DFT results

baddeleyite-type HfO2, H_i–Sc_Hf pair, spin magnetic moments of 1 and 0 μB in charge states +1 and 0, respectively by DFT-HSE06 (remark: such energies were too low in their lab check) -> vertical luminescence energy for conduction-band electron capture, initial defect charge +1 4.11 eV